DFT results

[PBEsol ΔSCF on r2SCAN+rVV10 geometries] Mo(110) (clean surface), F atom (bonded to W) of intact adsorbed WF6, adsorbed at an areal density of 0.89/nm² (remark: not checked against measurements; partly dissociated, with a bond stretched by over 18%; at best metastable, as a reacted form is lower): core-level F 1s binding-energy shift (relative to F bonded to W in gaseous WF6, after adding the adsorbate-free surface's work function) = -5.02 eV
[HSE06 ΔSCF on r2SCAN+rVV10 geometries] clean (001) face of HfO2 in the monoclinic phase, C atom (bonded to 2 H, C and S) of intact adsorbed EtSH, adsorbed at an areal density of 0.95/nm² (remark: not checked against measurements; the surface is metastable, as it has a lower form; at best metastable, as a reacted form is lower): core-level C 1s binding-energy shift (relative to C bonded to 2 H, C and S in gaseous EtSH) = -0.48 eV
[rev-vdW-DF2 on r2SCAN+rVV10 geometries] porous carbon-doped oxide (SiCOH) with a methyl-to-silicon ratio of 2:3 (Si27C18O45H54 supercell), one CO2 molecule, energetically preferred site in one glass model, centered 2.99 Å from the nearest atom of the unperturbed network, closest approach O–H at 2.53 Å (remark: not checked against measurements; the glass is a bond-switching model): solution energy (from the free gas, negative if bound) = -0.41 eV
[rev-vdW-DF2//r2SCAN+rVV10] fluorinated bixbyite In2O3(111), with 3.4 F per nm², reaction In* + 3 F* + PMe3(g) → In vacancy + InF3(PMe3)(g) at a top In atom (originally bonded to 3 O and 3 F), 1.78 nm² cell (remark: not checked against measurements): overall reaction energy per atom removed = 3.97 eV
[ωB97M-V//PBE0-D3(BJ)] gas-phase reaction MoO(OtBu)4 → MoO(OH)(OtBu)3 + Me2C=CH2 (remark: not checked against measurements): reaction enthalpy at 298 K = 60.0 kJ/mol, Gibbs energy of reaction at 298 K and 1 bar = 1 kJ/mol, Gibbs energy of reaction at 500 K and 1 bar = -40 kJ/mol, Gibbs energy of reaction at 700 K and 1 bar = -81 kJ/mol
[LAK on r2SCAN geometries] amorphous InGaZnO4 (cooled at 3 K/ps), O atom (bonded to 2 Ga and 1 Zn; 3.16 Å from the defect) at interstitial H (charge +1; as a hydroxyl; nearest metals Ga at 2.3 Å, Ga at 2.6 Å, In at 2.8 Å, In at 3.1 Å and In at 3.1 Å) (remark: such values missed their lab check; a learned potential made the glass): quadrupole coupling C_Q of ¹⁷O = 4.02 MHz
[r2SCAN+rVV10] fluorinated m-ZrO2(-111) with 18.0 F/nm², reaction Zr* + 4 F* + 2 Sn(acac)2(g) → Zr vacancy + ZrF2(acac)2(g) + 2 SnF(acac)(g) at a top Zr atom (originally bonded to already come out onto the surface, 6.4 Å from its site, and has 6 F), after surface restructuring, in a cell of 1.33 nm² (remark: this method missed its lab check on which materials etch; the surface has many rebuilt forms, and lower ones may exist; the surface is metastable, as it has a lower form): overall reaction energy per atom removed = 1.64 eV
[HSE] diamond cubic Si, substitutional gold atom adjacent to a substitutional nitrogen atom, charge +1, spin 1/2, about C1 symmetry, nucleus: Si with 4 Si at 2.35 to 2.36 Å, 7.84 Å from the atom with the most spin (remark: the isotropic part lacks core polarization): isotropic ²⁹Si hyperfine coupling a = -14.9 MHz, axial ²⁹Si hyperfine coupling b (A∥ = a + 2b) = -4.29 MHz